First-principles data

YCuSTe (P2_1/c), (010)-oriented surface, thickness t = 11.0 Å | DFT-r2SCAN | ionization energy 5.29 eV